formula & symmetry & method & result \\
\hline
SrRbSb & P4/nmm & r²SCAN & C33 27.39 GPa; C44 4.32 GPa; Poisson's ratio (Voigt–Reuss–Hill average) 0.304; polycrystalline longitudinal elastic wave velocity v_l 2.721 km/s; aggregate shear-wave velocity V_S 1.443 km/s; Debye temperature from elastic constants 133.9 K \\
AlTa4B10 & P6/mmm & HSE06 & C33 426.9 GPa; C44 118.3 GPa; Poisson's ratio (Voigt–Reuss–Hill average) 0.247 \\
ZnCuO2 & P3m1 & PBEsol & C33 218.8 GPa; C44 23.63 GPa; Poisson's ratio (Voigt–Reuss–Hill average) 0.403 \\
AuPd4Sc5 & P4/mmm & PBEsol & C33 171.9 GPa; C44 48.57 GPa; Poisson's ratio (Voigt–Reuss–Hill average) 0.336; polycrystalline longitudinal elastic wave velocity v_l 4.793 km/s; aggregate shear-wave velocity V_S 2.381 km/s; Debye temperature from elastic constants 305.0 K \\
AlCuZr & P-62m & PBEsol & C33 189.3 GPa; C44 106.9 GPa; Poisson's ratio (Voigt–Reuss–Hill average) 0.266; polycrystalline longitudinal elastic wave velocity v_l 6.107 km/s; aggregate shear-wave velocity V_S 3.450 km/s; Debye temperature from elastic constants 451.6 K \\
InVNbC & P-3m1 & PBEsol & C33 275.0 GPa; C44 109.5 GPa; Poisson's ratio (Voigt–Reuss–Hill average) 0.240 \\
InPt8 & I4/mmm & PBEsol & C33 328.8 GPa; C44 92.41 GPa; Poisson's ratio (Voigt–Reuss–Hill average) 0.370; polycrystalline longitudinal elastic wave velocity v_l 4.228 km/s; aggregate shear-wave velocity V_S 1.918 km/s; Debye temperature from elastic constants 258.7 K \\
AuNi2Zr2 & P4/mbm & PBEsol & C33 229.9 GPa; C44 72.21 GPa; Poisson's ratio (Voigt–Reuss–Hill average) 0.314; polycrystalline longitudinal elastic wave velocity v_l 5.017 km/s; aggregate shear-wave velocity V_S 2.611 km/s; Debye temperature from elastic constants 346.0 K \\
Ag3PdSc4 & P4/mmm & PBEsol & C33 123.2 GPa; C44 46.13 GPa; Poisson's ratio (Voigt–Reuss–Hill average) 0.346; polycrystalline longitudinal elastic wave velocity v_l 4.634 km/s; aggregate shear-wave velocity V_S 2.246 km/s; Debye temperature from elastic constants 282.3 K \\
CaY2Pd & P4/mmm & PBEsol & C33 58.83 GPa; C44 19.68 GPa; Poisson's ratio (Voigt–Reuss–Hill average) 0.309; polycrystalline longitudinal elastic wave velocity v_l 3.844 km/s; aggregate shear-wave velocity V_S 2.021 km/s; Debye temperature from elastic constants 220.9 K \\
Ir2FeTi3 & P4/mmm & PBEsol & C33 342.0 GPa; C44 78.33 GPa; Poisson's ratio (Voigt–Reuss–Hill average) 0.329; polycrystalline longitudinal elastic wave velocity v_l 5.515 km/s; aggregate shear-wave velocity V_S 2.785 km/s; Debye temperature from elastic constants 386.8 K \\
Al4RhY2Ge2 & I4/mmm & PBEsol & C33 204.8 GPa; C44 55.18 GPa; Poisson's ratio (Voigt–Reuss–Hill average) 0.244; polycrystalline longitudinal elastic wave velocity v_l 5.824 km/s; aggregate shear-wave velocity V_S 3.389 km/s; Debye temperature from elastic constants 421.5 K \\